Simulation summary

compound, system, functional, remark, result
"Si(100)-(2×1), with one H on each dimer atom", "reaction Si-H* + Hf(MeCp)2Me(OMe) → Si-Hf(MeCp)2(OMe)* + CH4 (ligand exchange on a hydrogen-ended surface), 1.18 nm² cell", rev-vdW-DF2//r2SCAN+rVV10, not checked against measurements, "adsorption energy of the reactant before it reacts (negative values mean binding) -0.62 eV; energy of the separated products relative to the separated reactants -1.06 eV; reaction energy at the most stable site found, from separated reactants to separated products -1.27 eV; pre-desorption reaction energy, from separated reactants to adsorbed products -0.57 eV"
α-cristobalite SiO2(101) with 4.9 Q3 silanols per nm², "etch step (*O)3Si(OH) + H2O(g) → (*O)2Si(OH)2 + *OH (H2O breaking the Si-O back bond), 1.63 nm² cell", rev-vdW-DF2//r2SCAN+rVV10, not checked against measurements, "ΔE_ads before reaction (negative if bound) -0.68 eV; ΔE_rxn (separated reactants → product) 0.44 eV; lowest reaction energy found among the sites, separated reactants to product -0.06 eV"